Computed values

rhombohedral InAlPAs (R3m) (biaxial ε∥ = -2%, (0001) plane) was studied in GFN1-xTB (tight binding), where its lowest optical phonon at the zone centre (negative if imaginary) equals -26.15 cm⁻¹.
PbAs2O6 (P-31m) was studied in HSE06@PBE, where its calculated band gap equals 3.4 eV.
monoclinic AgTiV2O6 (Cm) was studied in r²SCAN (remark: doubtful: it includes the strain energy of another functional's geometry), where its formation energy equals -2.4 eV per atom.
Within GGA-PBE, CuPt-ordered InGaSb2 (biaxial ε∥ = -1.2%, (0001) plane) is found to have a lattice constant a of 4.492 Å, a lattice constant c of 22.44 Å, a density of 5.438 g/cm³, a mean distance to the nearest neighbour of 2.729 Å, a shortest distance from Sb to its first shell of neighbours of 2.689 Å and a longest distance from Sb to its first shell of neighbours of 2.864 Å.
Within PET-OMat-S (machine-learned potential), tetragonal Pt5InP (P4/mmm) is found to have a volume of 16 Å³ per atom.
Within GGA-PBEsol, monoclinic ZnIn2Se2Te2 (C2) is found to have a mean distance from the In site to its 4 nearest neighbours of 2.708 Å.
Within r²SCAN, tetragonal GaBP2 (P-4m2) (using the InBP2 cell parameters) is found to have a calculated smallest direct gap of 1.322 eV.
Within r²SCAN, trigonal Ag2CuSn (P3m1) is found to have a volume of 18 Å³ per atom.
SrZnRuO4 (I4mm) was studied in GGA-PBE, where its density of states within about 0.2 eV of the Fermi level equals 0.466 states/eV per atom.
Within GW (G0W0@PBEsol), sphalerite (ZnS) (biaxial ε∥ = +0.5%, (001) plane) is found to have a calculated band gap of 3.3 eV. Experimentally, unstrained ZnS (zincblende, F-43m) has a band gap of 3.7 eV (300 K).
cubic LiHgP (F-43m) was studied in PBE+D3(BJ), where its volume equals 19 Å³ per atom.
Within PBE+U, orthorhombic CsMgFeF6 (Imma) is found to have a volume of 16 Å³ per atom.